tetragonal Pd4Ni5 (I4/mmm); r²SCAN with spin–orbit coupling; magnetocrystalline anisotropy constant 0.34 MJ/m³; E_MCA 0.049 meV per magnetic atom; μ₀H_K 1.5 T; hardness parameter κ 1.17; upper limit of the energy product 63 kJ/m³
orthorhombic PtIrCa (Imma), 193Ir Mössbauer parameters; r2SCAN; ΔEQ(Ir) -2.74 mm/s; Vzz at the Ir nucleus -17.8 ×10²¹ V/m²; asymmetry parameter η of the Ir EFG tensor 0.01
Ba2MgGe2O7 (P-421m), Al on Ge's site, in the growth that favours it most; r²SCAN with HSE06 band edges; midgap formation energy 0.87 eV
ThOsSi3 (I4mm), 189Os Mössbauer spectrum; r2SCAN; Mössbauer quadrupole coupling of osmium -10.12 mm/s; Vzz at the Os nucleus -14.2 ×10²¹ V/m²; asymmetry parameter η of the Os EFG tensor 0.00
tetragonal Ni3CoY2P4 (P-4m2); r²SCAN with spin–orbit coupling; magnetocrystalline anisotropy constant 0.14 MJ/m³; E_MCA 0.12 meV per magnetic atom
orthorhombic Al4IrBa (Pmma); r2SCAN; Vzz at the Ir nucleus 11.0 ×10²¹ V/m²; asymmetry parameter η of the Ir EFG tensor 0.79
cubic Rh3Ce (Pm-3m), point defect V_Ce (q = 0), Ce-rich conditions; r2SCAN; defect formation energy without geometry optimisation 5.75 eV
cubic Au3MnTe4 (P-43m); r²SCAN+rVV10; Vzz at the Au nucleus -2.73 ×10²¹ V/m²; asymmetry parameter η of the Au EFG tensor 0.00; Au NQCC (absolute value) 36.1 MHz; max. NQR freq. (Au) 18.0 MHz
rhombohedral Ge4As2Te7 (R-3m); r²SCAN with spin–orbit coupling (remark: The undoped crystal's own electrons and holes change the coefficient by 10 μV/K or more up to 10¹⁸ per cm³ at 300 K, up to 10¹⁹ at 600 K and up to 10²⁰ at 900 K, and the second set's often at heavier doping and lower temperature too. Those values hang on the gap, and on giving electrons and holes the same relaxation time. r2SCAN can close a real gap); intrinsic Saa(300 K) 50 uV/K; intrinsic Saa(600 K) 65 uV/K; intrinsic Saa(900 K) 44 uV/K; c-axis Seebeck coefficient αc (undoped, T = 600 K) 251 uV/K
monoclinic PtCo2 (C2/m); r2SCAN; Vzz at the Pt nucleus -6.51 ×10²¹ V/m²; asymmetry parameter η of the Pt EFG tensor 0.45
tetragonal Ir2CoTi (P4/mmm); r2SCAN; Vzz at the Ir nucleus 14.8 ×10²¹ V/m²; asymmetry parameter η of the Ir EFG tensor 0.57; Ir NQCC (absolute value) 291 MHz; max. NQR freq. (Ir) 153 MHz
K3Sr2OsO6 (C2/m); r2SCAN; Vzz at the Os nucleus -0.96 ×10²¹ V/m²; asymmetry parameter η of the Os EFG tensor 0.58
CdSn0.1Si0.9As2 (I-42d), random solid solution; HSE06; calculated SOC-corrected band gap 1.31 eV
hexagonal molybdenum(IV) telluride (P-6m2); HSE06 with spin–orbit coupling; intrinsic c-axis conductivity normalised by the relaxation time τ at 600 K 4.9e-05 ×10¹⁸ per Ω m s; intrinsic c-axis conductivity normalised by the relaxation time τ at 900 K 0.0037 ×10¹⁸ per Ω m s
tetragonal ordered In0.5Al0.5Sb (I-42d), point defect Al_i, in the growth regime where the defect forms most readily; r²SCAN+rVV10 with HSE06 band edges; defect formation energy ΔHD,q (q = +2, EF = EV) 1.46 eV; defect formation energy ΔHD,q (q = +1, EF = EV) 1.25 eV; defect formation energy ΔHD,q (q = -1, EF = EV) 3.51 eV; defect formation energy ΔHD,q (q = -2, EF = EV) 5.50 eV
scheelite-type barium molybdate(VI), point defect Nb_Mo, in the growth regime where the defect forms most readily; r²SCAN with HSE06 band edges; midgap formation energy 0.94 eV
Ti2Mn2Ir2AlSi (P-4m2); r2SCAN; Ir NQCC (absolute value) 141 MHz; max. NQR freq. (Ir) 71.2 MHz
FeAuSn2 (P-3m1), 197Au Mössbauer spectrum; r2SCAN; ΔEQ(Au) -2.31 mm/s; Vzz at the Au nucleus -21.7 ×10²¹ V/m²; asymmetry parameter η of the Au EFG tensor 0.10
rhombohedral Fe3CrW2 (R-3m); r²SCAN with spin–orbit coupling; magnetocrystalline anisotropy constant -10.4 MJ/m³; E_MCA -1.6 meV per magnetic atom
SrCa2PN (P4/mmm), holes; HSE06 with spin–orbit coupling; S (900 K, doping 1e+18 cm⁻³) 579 uV/K; S (900 K, doping 1e+19 cm⁻³) 386 uV/K; S (900 K, doping 1e+20 cm⁻³) 214 uV/K; S (900 K, doping 1e+21 cm⁻³) 91 uV/K
LaMnN2 (C2); r2SCAN; minimum manganese–nitrogen bond distance d_min 1.78 Å; minimum lanthanum–nitrogen bond distance d_min 2.44 Å
triclinic Ag2SrSiSeS3 (P1); r2SCAN; one-dimensional rms displacement of Ag atoms at 0 K 0.054 Å; one-dimensional rms displacement of Sr atoms at 0 K 0.051 Å; one-dimensional rms displacement of Si atoms at 0 K 0.049 Å; one-dimensional rms displacement of Se atoms at 0 K 0.046 Å; one-dimensional rms displacement of S atoms at 0 K 0.056 Å
YbPb (P4/mmm); r2SCAN; plasma frequency 5.0 eV; ⟨v_F²⟩^(1/2) 0.64 ×10⁶ m/s; DOS at EF summed over both spin channels 0.65 per eV per atom; Eliashberg coupling constant λ 0.26; transport electron-phonon coupling constant 0.34; phonon energy at which the cumulative transport electron-phonon coupling reaches half its total 7.0 meV
Y4GaAl (C2/c); r2SCAN; asymmetry parameter η of the Ga EFG tensor 0.10; Vzz at the Al nucleus 2.78 ×10²¹ V/m²; asymmetry parameter η of the Al EFG tensor 0.58